Calculated properties

compound	symmetry	case	functional	Z(E_F) from PBEsol-based G0W0	band narrowing at E_F from PBEsol to G0W0 [%]	occupied band width W_occ (G0W0 starting from PBEsol) [eV]
InNb₂S₄	Imm2	start: PBEsol	G0W0@PBEsol	0.646	-16	7.13
lacunar spinel GaTa₄Se₈	-	start: PBEsol	G0W0@PBEsol	0.631	-10	0.27